Formula	Symmetry	experimental value	Theory	Result
ordered Ga2Si0.5Ge0.5Se	I-4, no. 82	-	r2SCAN	theoretical density 4.760 g/cc; mean nearest-neighbour distance 2.434 Å; length of lattice vector a 5.703 Å; unit-cell edge length c 11.53 Å; average nearest-neighbor distance around Si (CN = 4) 2.387 Å; average nearest-neighbor distance around Ge (CN = 4) 2.416 Å
SrNa6F8	R-3	-	r2SCAN	theoretical density 3.022 g/cc; mean nearest-neighbour distance 2.204 Å; length of lattice vector a 9.422 Å; unit-cell edge length c 8.095 Å; mean bond length between the Na site and its 7 nearest neighbours 2.499 Å
Cu3Se2 (copper selenide)	R32, no. 155	Cu3Se2 (umangite, P-421m): density = 6.59 g/cm³ (X-ray density)	r2SCAN	theoretical density 6.888 g/cc; mean nearest-neighbour distance 2.458 Å; length of lattice vector a 6.262 Å; unit-cell edge length c 7.425 Å; mean bond length between the Cu site and its 8 nearest neighbours 2.571 Å
NaGeNO	Pmmn, no. 59	-	r2SCAN	theoretical density 5.117 g/cc; mean nearest-neighbour distance 2.013 Å; length of lattice vector a 2.896 Å; unit-cell parameter b 4.309 Å; unit-cell edge length c 6.533 Å; mean bond length between the Na site and its 6 nearest neighbours 2.355 Å